DFT results

SrCaPdAg intermetallic [Amm2, orthorhombic] by r2SCAN → EFG tensor eigenvalue Vzz for Sr 0.98 ×10²¹ V/m², EFG asymmetry (Sr) 0.70, magnitude of CQ(Sr) 7.22 MHz, maximum strontium nuclear quadrupole resonance (NQR) frequency 1.15 MHz, EFG tensor eigenvalue Vzz for Ca 0.97 ×10²¹ V/m², EFG asymmetry (Ca) 0.78
K3HTe [Pm-3m, cubic] by r2SCAN+rVV10 → EFG tensor eigenvalue Vzz for K -1.55 ×10²¹ V/m², EFG asymmetry (K) 0.00, magnitude of CQ(K) 2.26 MHz, maximum potassium nuclear quadrupole resonance (NQR) frequency 1.13 MHz, EFG tensor eigenvalue Vzz for H 0.00 ×10²¹ V/m², EFG tensor eigenvalue Vzz for Te 0.00 ×10²¹ V/m²
rubidium magnesium nickel fluoride (Rb2MgNiF6) [P4/mmm, tetragonal] by r2SCAN+U → EFG tensor eigenvalue Vzz for Rb -0.083 ×10²¹ V/m², EFG asymmetry (Rb) 0.55, magnitude of CQ(Rb) 0.267 MHz, maximum rubidium nuclear quadrupole resonance (NQR) frequency 0.140 MHz, EFG tensor eigenvalue Vzz for Mg 0.026 ×10²¹ V/m², EFG asymmetry (Mg) 0.00
Zr2Fe2GeSiC [Cm] by r2SCAN → EFG tensor eigenvalue Vzz for C -1.53 ×10²¹ V/m², EFG asymmetry (C) 0.45
calcium tin antimonide (CaSnSb2) [I4/mcm, tetragonal] by r2SCAN+rVV10 → EFG tensor eigenvalue Vzz for Sb -33.0 ×10²¹ V/m², EFG asymmetry (Sb) 0.20, magnitude of CQ(Sb) 434 MHz, maximum antimony nuclear quadrupole resonance (NQR) frequency 129 MHz
Sc3TiCu2 intermetallic [P4mm, tetragonal] by r2SCAN → EFG tensor eigenvalue Vzz for Ti 1.16 ×10²¹ V/m², EFG asymmetry (Ti) 0.00, magnitude of CQ(Ti) 6.94 MHz, maximum titanium nuclear quadrupole resonance (NQR) frequency 1.49 MHz
cobalt manganese telluride (Co3MnTe4) [P-43m, cubic] by r2SCAN → EFG tensor eigenvalue Vzz for Co -2.39 ×10²¹ V/m², EFG asymmetry (Co) 0.18, magnitude of CQ(Co) 24.2 MHz, maximum cobalt nuclear quadrupole resonance (NQR) frequency 5.18 MHz, EFG tensor eigenvalue Vzz for Mn 0.81 ×10²¹ V/m², EFG asymmetry (Mn) 0.97
Sr3Ni intermetallic [Cmcm, orthorhombic] by r2SCAN+rVV10 → EFG tensor eigenvalue Vzz for Ni -2.32 ×10²¹ V/m², EFG asymmetry (Ni) 0.40, magnitude of CQ(Ni) 9.07 MHz, maximum nickel nuclear quadrupole resonance (NQR) frequency 4.66 MHz
C6H8O4Zn [P2/c, monoclinic] by r2SCAN+rVV10 → EFG tensor eigenvalue Vzz for Zn 2.56 ×10²¹ V/m², EFG asymmetry (Zn) 0.39, magnitude of CQ(Zn) 7.56 MHz, maximum zinc nuclear quadrupole resonance (NQR) frequency 2.21 MHz
Ba2Au intermetallic [P-3m1, trigonal] by r2SCAN+rVV10 → EFG tensor eigenvalue Vzz for Ba 0.10 ×10²¹ V/m², EFG asymmetry (Ba) 0.00, magnitude of CQ(Ba) 0.578 MHz, maximum barium nuclear quadrupole resonance (NQR) frequency 0.289 MHz
Fe2Rh3 [P-3m1] by r2SCAN → EFG tensor eigenvalue Vzz for Fe -1.64 ×10²¹ V/m², EFG asymmetry (Fe) 0.00
thallium neptunium oxide (Tl2NpO4) [I4/mmm, tetragonal] by r2SCAN+U → EFG tensor eigenvalue Vzz for Tl -3.56 ×10²¹ V/m², EFG asymmetry (Tl) 0.00